DFT results

Within transition-state theory on rev-vdW-DF2//r2SCAN+rVV10, the etch step (*O)SiF3 + HF(g) → *OH + SiF4(g) (HF breaking the last Si-O back bond; once the site has reacted with 1 HF) on α-quartz SiO₂(0001) at a coverage of 9.7 F nm⁻² (A_cell = 1.44 nm²) (remark: r2SCAN+rVV10 missed its lab check on barriers) is found to have a base-10 logarithm of the reaction rate in s⁻¹ per unoccupied site, starting from the gaseous reactant at 1 Torr and 25 °C of -11.1, a base-10 logarithm of the reaction rate in s⁻¹ per unoccupied site, starting from the gaseous reactant at 1 Torr and 250 °C of -5.6, a base-10 logarithm of the reaction rate in s⁻¹ per unoccupied site, starting from the gaseous reactant at 1 Torr and 600 °C of -2.5, a log₁₀[k(25 °C)/s⁻¹] for reaction from the adsorbed complex of -5.3 and a log₁₀[k(250 °C)/s⁻¹] for reaction from the adsorbed complex of 1.6.
Within binary-encounter-Bethe (BEB) theory on Hartree-Fock orbitals with an ωB97M-V threshold, gaseous Ni(CO)3 (name: tricarbonylnickel) (remark: not checked against measurements; its ionization threshold is unsure; Hartree-Fock's electronic state may differ from DFT's) is found to have a total cross section for ionization by electron impact at 10 eV of 0.219 Å², a total cross section for ionization by electron impact at 12 eV of 0.477 Å², a total cross section for ionization by electron impact at 15 eV of 0.993 Å², a total cross section for ionization by electron impact at 20 eV of 2.25 Å², a total cross section for ionization by electron impact at 30 eV of 5.45 Å² and a total cross section for ionization by electron impact at 50 eV of 8.88 Å².